[r2SCAN meta-GGA] PdAu2Zn (space group P4/mmm): magnetic moment = 0.00 μB per atom